Calculated properties

* am-InGaZnO4, Zn atom (bonded to 4 O; 2.42 Å from the defect) at interstitial H (charge +1; as a hydroxyl; nearest metals Zn at 2.4 Å, Ga at 2.5 Å, In at 2.8 Å, In at 2.9 Å and Zn at 2.9 Å): DFT-r2SCAN (remark: such values missed their lab check; a learned potential made the glass; includes a lasting rearrangement of the glass) QCC C_Q for Zn-67 18.7 MHz, quadrupolar asymmetry 0.41